First-principles data

Formula & Symmetry & Case & Method & Result \\
\hline
TiSiC2 & R3m & - & r2SCAN+D3(BJ) & ΔH$_f$ -0.3 eV per atom \\
Sn2Ge3SiN8 & R3m & +1.5% uniaxial strain along [0001] & DFT (r2SCAN) & cell volume per atom 11 Å^3/atom \\